Q: What does DFT (r2SCAN) give for the (110) surface of MgNi2Sb (Fm-3m) (4.3 Å film)?
A: The theoretical band gap Eg is 0.00 eV.

Q: What does DFT (r2SCAN) give for a Nb_Te center in PdTe2O5 (C2/c, No. 15) (site fraction 1/8)?
A: The energy of substitution is -4.50 eV.